Computed values

r²SCAN+SOC run on triclinic ScPSe2S2 in P-1, triclinic, electrons finished: Seebeck coefficient at 300 K (doping 1e+18 per cm³) = -552 μV/K, Seebeck coefficient at 300 K (doping 1e+19 per cm³) = -355 μV/K, Seebeck coefficient at 300 K (doping 1e+20 per cm³) = -166 μV/K, Seebeck coefficient at 300 K (doping 1e+21 per cm³) = -35 μV/K